Calculated properties

Crystal; Symmetry; Theory; Remark; Mean electron effective mass [m_e]
ScInN2; No. 99; SCAN; -; 0.34
SrTeF6; No. 12; HSE06; doubtful; 1.09
H4SnNBr3; No. 146; r²SCAN; -; 0.60
Cd3BiI3; Pm; r²SCAN; -; 0.09
LiNbO3-type MgTiO3; R3c; PBEsol; -; 1.82
BaSrAu4O4; No. 119; r²SCAN; -; 0.20
KIBr2; No. 166; AM05; -; 0.91
InGa6P5As2; No. 160; LDA; doubtful: the gap is so narrow that the bands may be inverted; 0.06
Ba2TiMnO6; No. 225; PBEsol; "not the ground state; doubtful"; 0.58
AgYS2; No. 141; r²SCAN; -; 0.28
LaYCu2O4; No. 164; mBEEF; -; 1.01
SrGeV2O8; No. 147; LDA+U; -; 2.92
SrGeSeO6; P312; PBEsol; -; 0.55
CaZnP; No. 12; LDA; doubtful; 1.41
Mg4ZnCdSe6; P1; optPBE-vdW; -; 0.17
CsAuH3; No. 139; r²SCAN; doubtful; 0.41
Sr3LaY3O9; No. 146; PBEsol; -; 0.43
Al3BN2P2; Cm; optB88-vdW; -; 0.50
In2Al2PSb3; No. 25; LDA; -; 0.13
NaBeAs; No. 129; WC; doubtful; 0.34
Ag2BaGeCl6; No. 146; r²SCAN; -; 0.92
BaCaN12; No. 6; SCAN+rVV10; -; 1.73
CuCdAlS3; No. 8; r2SCAN+D3(BJ)-ATM; -; 0.21
Ag2MgGeTe4; No. 82; AM05; doubtful: the gap is so narrow that the bands may be inverted; 0.04
Ga3PAsSb; No. 44; MS-PBEl; -; 0.04
InGa2BAsP3; No. 8; LDA; doubtful: the gap is so narrow that the bands may be inverted; 0.14
Zn3HgSe2STe; No. 6; HLE17; -; 0.14
MgTiIrTl; No. 216; SCAN+rVV10; -; 2.26
SrH4O2BrCl; No. 8; r²SCAN; -; 0.44
In4P2BiSb; P-4m2; HISS; doubtful: the gap is so narrow that the bands may be inverted; 0.02
Be2Mg2STe3; No. 115; PBEsol; -; 0.29
Ge2As2S5; P-3m1; r2SCAN+rVV10; -; 0.19